Calculated properties

We ran LDA on orthorhombic PtRh3 (No. 65) (remark: without LO-TO splitting) and found that its highest phonon wavenumber at q = 0 (without LO–TO splitting) is 245 cm⁻¹.